DFT results

DFT-HSE06 run on orthorhombic Mg2Si3 [Pnnm] finished: theoretical bandgap = 0.00 eV
r2SCAN+D3(BJ) run on monoclinic HfSn2Te6 [C2/m] finished: theoretical bandgap = 0.00 eV
DFT (LDA) run on monoclinic ordered BiInSe2Te0.25S0.75 [Pm] finished: theoretical bandgap = 0.27 eV
GW (G₀W₀@PBEsol) run on Zr3TiO8 [P-43m] finished: theoretical bandgap = 5.40 eV
DFT-HSE06 run on monoclinic WCo4Rh4 [Cm] finished: theoretical bandgap = 0.00 eV
r2SCAN+D3(BJ) run on HfTiPt2S8 [P2/m] finished: theoretical bandgap = 0.74 eV
DFT-HSE06 run on orthorhombic ordered In0.2Ga0.8P0.4As0.6 [Imm2] finished: theoretical bandgap = 1.46 eV
SCAN run on orthorhombic Cr5Pb [Cmmm] finished: theoretical bandgap = 0.00 eV
HSE12s run on tetragonal MnPd8 [I4/mmm], ferromagnetic (110) planes stacked antiferromagnetically finished: theoretical bandgap = 0.00 eV
DFT-PBEsol run on cubic LiBC4N4 (lithium tetracyanoborate) [P-43m] finished: theoretical bandgap = 6.31 eV
DFT-HSE06 run on monoclinic TiWSe4 [P2/m], fixed HfWSe4 cell finished: theoretical bandgap = 0.00 eV
r2SCAN+D3(BJ) run on monoclinic HfV2SnS8 [P2/m] finished: theoretical bandgap = 0.00 eV